DFT results

Compound; Symmetry; Case; Theory; Remark; Surface energy γ [J m-2]
(010)-oriented Sr₂GaSbP surface; P2₁/m; 8.8 Å film; DFT-HSE06; doubtful: it includes the strain energy of another functional's geometry; 0.46
SrSiO3; Pna21; (010) surface, 11.3 Å film; rigid-ion Morse (force field); -; 0.53